Calculated properties

[DFT-r2SCAN] OsAl [Pm-3m, No. 221], free-standing (100) slab, 3.15 nm thick,, 21 atomic planes thick, aluminum outermost on each side: N(EF) = 0.568 states/(eV atom)